Formula	Symmetry	Case	Functional	Remark	Result
Mo vacancy on Si-terminated A15 Mo3Si(110)	-	unreconstructed surface, lowest-energy termination	PBEsol	not checked against measurements	300 °C effective formation energy referred to the bulk crystal at stoichiometry 1.75 eV
Zr vacancy on CrB-structured ZrSi(010) with Si termination	-	unreconstructed surface, lowest-energy termination	PBEsol	not checked against measurements	300 °C effective formation energy referred to the bulk crystal at stoichiometry 2.14 eV
Al2Sc	Fd-3m	Al–vacancy pair on the Sc sublattice	PBEsol	the same calculation in r2SCAN missed its lab check on diffusion in compounds	E_f,eff (300 °C, stoichiometric composition) 3.61 eV
Al surface vacancy on Al/Sc-terminated L1_2-Al3Sc(100)	-	unreconstructed surface, lowest-energy termination	RPBE	not checked against measurements; uses lower magnetic states in which it wasn't relaxed	300 °C effective formation energy referred to the bulk crystal at stoichiometry 1.00 eV